Within r²SCAN ΔSCF on r²SCAN+rVV10 geometries, a surface Hf atom (bonded to 6 O, and to O of the adsorbate; 1.9 Å below the adsorbate-free surface's top heavy atom; one of 2 alike) beside the adsorbed product of the step Cr(CO)6 → Cr(CO)5* + CO on hydroxylated monoclinic HfO₂(-111) surface (2.3 terminal OH/nm², 2.3 bridging OH/nm²) (adsorbed at a surface density of 0.76 × 10¹⁴ per cm²) (remark: its lab check passed, but had no case like this; the product may have lower forms; less sure for a transition metal in a compound) is found to have an initial-state part of the Hf 4f7/2 shift (relative to the substrate's own line) of 0.13 eV.